DFT results

Compound & System & Functional & Remark & Vertical emission energy for radiative capture of an electron by the defect in charge state +3 [eV] & Franck-Condon photoionization energy for electron release from charge +2 [eV] \\
\hline
monoclinic HfO$_2$ & hafnium interstitial (Hf$_{i}$), net spin 1 μB at charge +3 and 0 μB at charge +2 & HSE & such energies were too low in their lab check & 1.02 & 2.61 \\